DFT results

Crystal, Symmetry, Case, Method, Remark, Result
HfCoNiIn, F-43m, -, PBEsol+DMFT, -, largest screened d-shell local moment in the paramagnetic phase 0.630 Bohr magnetons; largest instantaneous d-electron local moment 1.495 Bohr magnetons; m*/m_band 1.881
Ba2RhIr3Sn4, P-4m2, "neutral Ba vacancy, 30-atom cell, μi = μi(pure element)", SevenNet-l3i5 (machine-learned potential), -, defect formation energy 2.92 eV
layered antiperovskite Na4OI2(100) surface, -, 11.6 Å thick film, PBEsol, -, ionization energy 4.42 eV
K2TiS3, C2/c, "Bi substituting for Ti, 1 in 4", r2SCAN, -, a-axis length 11.96 Å; b 8.312 Å; c lattice constant 6.771 Å; average nearest-neighbor distance at the 5-coordinate dopant site 2.638 Å; volume change per atom 5.112 %
Mo4ReS9Te, Cm, -, r2SCAN+D3(BJ), -, DOS near EF (about ±0.4 eV) 0.400 states/eV per atom; spin polarisation near the Fermi level 6.83 %; highest spin magnetic moment among all atomic sites 0.406 Bohr magnetons
VSiSb, P4/nmm, -, r2SCAN, -, V/N 16.3 A^3/atom
Y3PdZn3Ge2, P-62m, -, r2SCAN+D3(BJ), -, formation energy from the elements -0.84 eV atom⁻¹
V5W4, I4/mmm, "Mn atom occupying a vanadium lattice site (8-fold site), 1 of 15 replaced", PBEsol, -, DOS near EF (about ±0.4 eV) 0.924 states/eV per atom
Nb3CrAl2C2, P3m1, "In atom occupying an Al lattice site (15-fold site), 1 of 8 replaced", r2SCAN+SOC, -, DOS near EF (about ±0.4 eV) 0.467 states/eV per atom
Sc8Te(10-10) surface, P-62m, 21.7 Å thick film, vdW-DF2, -, DOS near EF (about ±0.2 eV) 1.450 states/eV per atom
Ti4Co3Pd, R-3m, "neutral Co-on-Pd antisite, 32-atom cell", r2SCAN+rVV10, -, DOS near EF (about ±0.4 eV) 0.805 states/eV per atom; spin polarisation near the Fermi level 25.80 %; net spin magnetisation per cell 10.93 Bohr magnetons; highest spin magnetic moment among all atomic sites 1.536 Bohr magnetons
purple gold (AuAl2), -, "Hf atom occupying an Au lattice site, x_Hf = 25%", PBEsol, "doubtful: the k-mesh, or the interpolation on it, may be too coarse", DOS near EF (about ±0.4 eV) 0.401 states/eV per atom
Ti2PdNi2(100) surface, P4/mbm, 13.5 Å thick film, EAM (force field), -, surface energy per unit area 1.53 J m⁻²
CoNiSi(001) surface, Pnma, 14.0 Å thick film, HSE06, -, work function φ 4.72 eV
Sr8In2P, P-1, "neutral Sr vacancy (8-fold site), 33-atom cell, from the pure elements", HSE06, doubtful: it includes the strain energy of another functional's geometry, defect formation energy 1.10 eV
Sc2AsPO6, R3m, -, SOGGA11, -, formation energy from the elements -2.16 eV atom⁻¹
BaYCo4P4(101) surface, P4/mmm, 7.0 Å thick film, HISS, doubtful: it includes the strain energy of another functional's geometry, surface energy per unit area 1.18 J m⁻²
LaNi2SbC, Cmcm, -, HSE06, -, V/N 16.8 A^3/atom
Cd2ZnSe3, Imm2, "Au atom occupying a Cd lattice site, 1 of 10 replaced", r2SCAN, -, a-axis length 4.169 Å; b 12.63 Å; c lattice constant 6.022 Å; average nearest-neighbor distance at the 4-coordinate dopant site 2.589 Å; volume change per atom -0.846 %
MgZn2O3, Amm2, "Ga atom occupying a Zn lattice site (site 3 of 4), 1 of 8 replaced", r2SCAN+rVV10, -, substitution energy E_sub 0.54 eV
Sc8Ge3BiTe4, R-3m, "neutral Ge on the Te site (site 2 of 2), 32-atom cell, μi = μi(pure element)", PET-OMAD-S (machine-learned potential), -, defect formation energy 1.96 eV
KMnTe2, I-4m2, "(100) surface, 10.7 Å film", HSE06, doubtful: it includes the strain energy of another functional's geometry, surface energy per unit area 0.39 J m⁻²
Mg2CdZnSe4(010) surface, Cm, 8.3 Å thick film, HISS, -, electron affinity χ 3.43 eV
Ag5Cu3, R3m, "(11-20) surface, 7.0 Å film", r2SCAN, -, surface energy per unit area 1.11 J m⁻²